1. HfGeTe (P4/nmm): GGA-PBEsol density of states N(E) averaged over approximately E_F ± 0.2 eV 0.207 states/eV per atom
2. AgCu2I4 (I-4): r²SCAN density of states N(E) averaged over approximately E_F ± 0.2 eV 0.796 states/eV per atom
3. Nb4B2SnO (P-6m2): LDA density of states N(E) averaged over approximately E_F ± 0.2 eV 0.447 states/eV per atom
4. Ti2VC3 (Immm): HISS density of states N(E) averaged over approximately E_F ± 0.2 eV 0.225 states/eV per atom, G_H 236.9 GPa, polycrystalline Young's modulus (Hill) 568.9 GPa, Hill-averaged Poisson ratio 0.201, longitudinal acoustic velocity (polycrystalline average) 10.83 km/s, transverse acoustic velocity v_T in polycrystalline form 6.628 km/s
5. PtSeTe (C2/m), +1.5% shear strain between [010] and [001]: LDA density of states N(E) averaged over approximately E_F ± 0.2 eV 0.405 states/eV per atom, energy relative to the unstrained structure 0.769 meV atom⁻¹, shear stress 0.732 GPa
6. IrCu (P4mm): HSE06 density of states N(E) averaged over approximately E_F ± 0.2 eV 0.613 states/eV per atom
7. CrB-type TaB, -0.8% biaxial strain in the (001) plane: LDA density of states N(E) averaged over approximately E_F ± 0.2 eV 0.201 states/eV per atom, mean Fermi velocity ⟨v_F⟩ 6.774 10⁵ m/s, energy relative to the unstrained structure 2.884 meV atom⁻¹, average in-plane normal stress (+ tensile, − compressive) -5.395 GPa
8. TaRuAl (I4mm): HSE06 density of states N(E) averaged over approximately E_F ± 0.2 eV 0.272 states/eV per atom, mean Fermi velocity ⟨v_F⟩ 4.392 10⁵ m/s